First-principles data

Crystal  Symmetry  Functional  Result
NiAu2(CN)8·8H2O  P-1  r2SCAN+rVV10  electron effective mass along an axis tilted 16 degrees from [1−11] 1.3 m₀; electron effective mass along an axis tilted 21 degrees from [111] 2.2 m₀; electron effective mass along an axis tilted 21 degrees from [10−1] 5.7 m₀
AuScTe2  P-421m  r2SCAN+rVV10  effective mass of electrons in the (001) plane 0.38 m₀; electron effective mass along [001] 1.2 m₀